Computed values

Crystal & System & Theory & Remark & Reaction energy for uptake of the ligand [eV] \\
\hline
F-terminated m-ZrO2(-111) (18.0 F nm⁻²) & reaction Zr(OCH3)3* + F* + CH3OH(g) → Zr(OCH3)4* + HF(g) at a top Zr atom (originally bonded to 6 F; already out on the surface, 6.4 Å from its lattice site), on a reconstructed surface, cell area 1.33 nm² & HSE06-D3(BJ)//r2SCAN+rVV10 & not checked against measurements; includes a rearrangement of the surface; the surface has many rebuilt forms, and lower ones may exist; the surface is metastable, as it has a lower form & 0.01 \\